DFT results

RaO (space group P6₃/mmc, no. 194) / HSE06 / aggregate shear-wave velocity VS 1.709 km/s / Debye temperature ΘD from the average sound velocity 202.0 K
AlFe₂Hf (space group Pm3̄m, no. 221) / PET-OMat-S (machine-learned potential) / aggregate shear-wave velocity VS 2.928 km/s / Debye temperature ΘD from the average sound velocity 405.6 K
CoLiNaS₂ (space group Cm, no. 8) / r2SCAN / aggregate shear-wave velocity VS 3.123 km/s / Debye temperature ΘD from the average sound velocity 396.2 K
TlHF₂ (space group R3̄m, no. 166) / PBEsol (remark: doubtful) / aggregate shear-wave velocity VS 0.788 km/s / Debye temperature ΘD from the average sound velocity 99.78 K
YHfNO2 (space group I212121) / PBEsol / aggregate shear-wave velocity VS 2.778 km/s / Debye temperature ΘD from the average sound velocity 397.7 K
Y₄N₂STeSe (space group P1̄, no. 2), P1̄ chemical order, 80% hetero-pairs / SevenNet-l3i5+D3(BJ) (machine-learned potential) / aggregate shear-wave velocity VS 2.247 km/s / Debye temperature ΘD from the average sound velocity 267.4 K
Cs₂GeClBr₃ (space group Immm, no. 71) / PBEsol / aggregate shear-wave velocity VS 1.383 km/s / Debye temperature ΘD from the average sound velocity 139.4 K
Ca2SiTe4 (space group Imma), Imma order with 62% unlike pairs / MACE-MPA-0 (machine-learned potential) / aggregate shear-wave velocity VS 1.769 km/s / Debye temperature ΘD from the average sound velocity 187.4 K
Sc₃SbTe₂ (space group C2/c, no. 15) / PET-OMat-S (machine-learned potential) / aggregate shear-wave velocity VS 2.261 km/s / Debye temperature ΘD from the average sound velocity 254.9 K
TiNiO₃ (space group R32, no. 155), R32 chemical order, 88% hetero-pairs / rigid-ion Morse (force field) (remark: not the ground state) / aggregate shear-wave velocity VS 4.395 km/s / Debye temperature ΘD from the average sound velocity 672.7 K
CoGdGe₃ (space group I4mm, no. 107) / PBEsol / aggregate shear-wave velocity VS 2.572 km/s / Debye temperature ΘD from the average sound velocity 330.3 K
IrCoTa (space group Pmm2, no. 25) / MACE-MPA-0 (machine-learned potential) / aggregate shear-wave velocity VS 2.559 km/s / Debye temperature ΘD from the average sound velocity 352.3 K
GaCr₃C₂ (space group P6₃/mmc, no. 194) / r2SCAN / aggregate shear-wave velocity VS 4.183 km/s / Debye temperature ΘD from the average sound velocity 625.5 K
B₂SbAs (space group P4̄m2, no. 115) / PBEsol / aggregate shear-wave velocity VS 4.194 km/s / Debye temperature ΘD from the average sound velocity 548.5 K
In₂Cu₂MgS₅ (space group P1, no. 1), P1 ordering / PET-OMat-S (machine-learned potential) / aggregate shear-wave velocity VS 2.373 km/s / Debye temperature ΘD from the average sound velocity 282.5 K
Al₄InSb₄As (space group I4̄, no. 82) / r2SCAN / aggregate shear-wave velocity VS 2.680 km/s / Debye temperature ΘD from the average sound velocity 288.7 K
Hf6C2B (space group P-31c) / SevenNet-0 (machine-learned potential) / aggregate shear-wave velocity VS 1.969 km/s / Debye temperature ΘD from the average sound velocity 256.0 K
FeMn₄Ta₅ (space group P4/mmm, no. 123) / r2SCAN / aggregate shear-wave velocity VS 2.897 km/s / Debye temperature ΘD from the average sound velocity 398.1 K
Ni₂IrTa (space group P4/mmm, no. 123), at the lattice parameters of TaCoNi₂ / r2SCAN / aggregate shear-wave velocity VS 3.226 km/s / Debye temperature ΘD from the average sound velocity 471.0 K
MnYC (space group P4₂/mmc, no. 131) / r2SCAN (remark: not the ground state) / aggregate shear-wave velocity VS 3.693 km/s / Debye temperature ΘD from the average sound velocity 478.1 K
RhNiMnTa (space group I4̄m2, no. 119), at the lattice parameters of TaMnIrRh / PBEsol / aggregate shear-wave velocity VS 2.408 km/s / Debye temperature ΘD from the average sound velocity 330.8 K
Sn₄Mn₃PdY₂ (space group P4̄m2, no. 115) / r2SCAN / aggregate shear-wave velocity VS 1.656 km/s / Debye temperature ΘD from the average sound velocity 196.8 K
Ca3CdO (space group Pm-3m) / PBEsol (remark: doubtful) / aggregate shear-wave velocity VS 2.973 km/s / Debye temperature ΘD from the average sound velocity 347.6 K
Ta4CoW5 (space group P4/mmm) / PBEsol / aggregate shear-wave velocity VS 2.258 km/s / Debye temperature ΘD from the average sound velocity 300.6 K
CrPt2Cd (space group P4/mmm), on the lattice of CrPt2Ag / r2SCAN / aggregate shear-wave velocity VS 2.270 km/s / Debye temperature ΘD from the average sound velocity 305.7 K
Al8P5As3 (space group Pm) / MACE-MPA-0 (machine-learned potential) / aggregate shear-wave velocity VS 3.785 km/s / Debye temperature ΘD from the average sound velocity 452.3 K
Sc6CuTeSe (space group P-62c) / PET-OMat-S (machine-learned potential) / aggregate shear-wave velocity VS 2.697 km/s / Debye temperature ΘD from the average sound velocity 324.3 K
Hg₃Ru₂Y (space group P6/mmm, no. 191), at the lattice parameters of YRu₂Zn₃ / HSE06 / aggregate shear-wave velocity VS 2.349 km/s / Debye temperature ΘD from the average sound velocity 310.0 K
SnCdCu₂Se₄ (space group Ama2, no. 40) / PET-OMAD-S (machine-learned potential) / aggregate shear-wave velocity VS 1.608 km/s / Debye temperature ΘD from the average sound velocity 187.1 K
AlFeGe (space group P4₂/mmc, no. 131) / PBEsol / aggregate shear-wave velocity VS 3.785 km/s / Debye temperature ΘD from the average sound velocity 515.3 K
Pb₂AgLiS₃ (space group Cm, no. 8) / PBEsol / aggregate shear-wave velocity VS 1.567 km/s / Debye temperature ΘD from the average sound velocity 183.3 K
Zn3HgS3Se (space group Amm2) / PBEsol / aggregate shear-wave velocity VS 2.188 km/s / Debye temperature ΘD from the average sound velocity 262.9 K